trigonal SrCaZn$_2$Si$_2$ (P-3m1), neutral calcium-on-zinc antisite defect (CaZn), 24-atom cell, from the pure elements; OFR2 (remark: doubtful: it includes the strain energy of another functional's geometry); E$_{form}$: 1.76 eV
tetragonal TiPt$_3$ (I4/mmm); HISS; computed E$_{gap}$: 0.00 eV